1. fluorite-type CoSi2, (001) plane strained biaxially by -1%: SevenNet-l3i5 (machine-learned potential) strain energy per atom 0.589 meV/atom, mean in-plane normal stress in the tension-positive convention -0.689 GPa
2. cubic ordered Si0.5Sn0.5 (Fm-3m): RPBE Fermi-level density of states 0.547 states/eV per atom, average Fermi velocity 12.58 10⁵ m/s
3. rhombohedral ordered Sc0.75In0.25N (R-3m): PET-MAD-S 1.6 (machine-learned potential) volume per atom 12 Å³/atom
4. cubic KHgI3 (Pm-3m): LAK mean density of states in a window of roughly ±0.2 eV centred on EF 0.217 states/eV per atom